DFT results

Compound & Space group & System & Method & Remark & Enthalpy relative to the Cmcm structure [meV/atom] \\
\hline
RbHS & R3m & at 3 GPa & hybrid DFT (HSE06) & doubtful: it includes the strain energy of another functional's geometry & 8.860 \\